{"compound": "Gd(OH)Se", "space_group": "P21/m", "method": "r²SCAN", "first-neighbor distance r(O–H) [Å]": 0.97, "first-neighbor distance r(Gd–O) [Å]": 2.38, "first-neighbor distance r(H–Se) [Å]": 2.83}
{"compound": "Sn8Ni3La4", "space_group": "Pmm2", "method": "r²SCAN", "first-neighbor distance r(Ni–Sn) [Å]": 2.49, "NN Sn–Sn separation [Å]": 2.86, "first-neighbor distance r(La–Sn) [Å]": 3.34}